According to LDA, the (100) surface of YSc5N6 [C2/m] (4.8 Å film) has an E_surf of 3.46 J m-2.

At the PBEsol level, a neutral Co-on-Nb antisite defect (Co_Nb) in cubic Ta-Nb-Co compound TaNbCo₄ [F4̄3m, cubic] (cell size N_atoms = 24) shows a mean radial shift ⟨Δr⟩ of the defect's first neighbours (negative if inward) of -0.047 Å and a maximum host-atom displacement Δr_max of 0.182 Å.

According to r2SCAN0, galaxite (manganese(II) aluminate) has a calculated largest Eg near the Fermi energy of 5.896 eV, a calculated gap between the highest occupied and lowest unoccupied levels of 5.896 eV and a largest atomic spin magnetic moment of 4.050 Bohr magnetons. In experiments on it, the ordered moment is 3.3 μB (spinel, for Mn, neutron diffraction).

At the PBE+D3(BJ) level, the (11-20) surface of Ge3C [P-6m2] (7.3 Å film) (remark: doubtful: it includes the strain energy of another functional's geometry) shows an E_surf of 0.22 J m-2.

According to PBEsol, a (100)-oriented slab of Ru-Co compound RuCo₂ (approximately 9 Å in thickness, {10-12}-oriented in the parent hexagonal frame, rhodium in place of the outermost cobalt) has a calculated Eg of 0.00 eV.

At the PBE level, monoclinic Ni₂GeSi (010) [P2₁/m, monoclinic] (3.4 Å thick film) shows an electronic DOS in a window of about ±0.2 eV centered on the Fermi energy of 0.634 states/eV per atom.

At the PBEsol level, orthorhombic W-Mo compound WMo (010) [Imma, orthorhombic] (6.7 Å thick film) shows an E_vac − EF of 4.86 eV.

According to rVV10, an atomically thin sheet of orthorhombic H₂CrO₂ [Cmc2₁, orthorhombic] (1 monolayer) (remark: not the ground state; doubtful: the gap is so narrow that the bands may be inverted) has an average electron effective mass of 0.66 mₑ.

At the PBE level, a neutral S-on-P antisite defect (S_P) in rhombohedral Au₃PS₃ [R3c, rhombohedral] (cell size N_atoms = 28) (remark: doubtful) shows a total spin moment ms of the cell of 0.332 Bohr magnetons and a largest atomic spin magnetic moment of 0.119 Bohr magnetons.

At the r2SCAN level, a (110)-oriented slab of Hf-Pt-Cu compound Hf₂PtCu (approximately 9 Å thick, with Mn on the outermost Cu sites) shows an electronic DOS in a window of about ±0.2 eV centered on the Fermi energy of 0.709 states/eV per atom.

At the PBE level, zinc-blende copper monochloride (110) (5.6 Å thick film) (remark: doubtful: it includes the strain energy of another functional's geometry) shows an E_surf of -0.12 J m-2.

According to PBE, In substituting for Ti in cubic SrTiO3 [Pm-3m] (1 in 8) has a substitutional energy of 7.16 eV.